DFT results

## Ba2InTe4 (#11), neutral indium vacancy (V_In), 28-atom cell
DFT-HSE06 results
remark: doubtful: the cells may differ in a second way, such as a distortion that only some of them made, so their differences needn't come from the stated change
DOS near E_F (about ±0.4 eV): 0.418 states/eV per atom

## VPd5As (P4/mmm), neutral As vacancy, 28-atom cell
r2SCAN+rVV10 results
DOS near E_F (about ±0.4 eV): 0.495 states/eV per atom
spin polarization P close to the Fermi level: 47.40 %
net spin magnetic moment per cell: 6.272 μ_B
maximum site-projected spin moment: 1.735 μ_B

## Pd6S (#163), neutral palladium-on-sulfur antisite (Pd_S), 42-atom cell
DFT-PBEsol results
DOS near E_F (about ±0.4 eV): 0.800 states/eV per atom

## Pd3Se (#1)
mBEEF results
DOS near E_F (about ±0.4 eV): 0.451 states/eV per atom

## Y2ScGa9 (#123)
optPBE-vdW results
DOS near E_F (about ±0.4 eV): 0.379 states/eV per atom

## CoNiCu6Al4 (#12)
DFT-r2SCAN results
DOS near E_F (about ±0.4 eV): 0.445 states/eV per atom
spin polarization P close to the Fermi level: -28.58 %
maximum site-projected spin moment: 1.941 μ_B

## 1T-niobium(IV) sulfide (#164), substitutional selenium on the sulfur site (Se_S), 1 in 18
r2SCAN+D3(BJ) results
DOS near E_F (about ±0.4 eV): 0.517 states/eV per atom

## Ti2AgCu3 (#156)
DFT-PBEsol results
DOS near E_F (about ±0.4 eV): 0.749 states/eV per atom

## Ti3SiC (#63), substitutional manganese on the titanium site (Mn_Ti) (14-fold site), 1 in 18
DFT-PBEsol results
DOS near E_F (about ±0.4 eV): 0.629 states/eV per atom
spin polarization P close to the Fermi level: 2.90 %
net spin magnetic moment per cell: 1.325 μ_B
maximum site-projected spin moment: 1.621 μ_B

## Mg4Ag3In (#123), neutral indium vacancy (V_In), 64-atom cell
DFT (LDA) results
DOS near E_F (about ±0.4 eV): 0.279 states/eV per atom

## Sr4MgZn3 (Pmm2)
DFT-PBEsol results
DOS near E_F (about ±0.4 eV): 0.927 states/eV per atom

## Ba2TiTaO6 (#225), neutral barium vacancy (V_Ba), 40-atom cell
DFT-PBEsol results
DOS near E_F (about ±0.4 eV): 0.178 states/eV per atom

## Sr2ZrAlO6 (#225)
r2SCAN+D3(BJ) results
DOS near E_F (about ±0.4 eV): 0.467 states/eV per atom

## FrTl2In (P21/m)
DFT-HSE06 results
DOS near E_F (about ±0.4 eV): 0.423 states/eV per atom

## PdZn7 (Fm-3m), Mg substituting for Zn (next to 12 Zn), 1 in 28
r2SCAN+SOC results
DOS near E_F (about ±0.4 eV): 0.239 states/eV per atom

## ordered ScSe0.25S0.75 (#65), substitutional chlorine on the sulfur site (Cl_S) (site 1 of 2), 1 in 12
DFT-PBEsol results
DOS near E_F (about ±0.4 eV): 0.503 states/eV per atom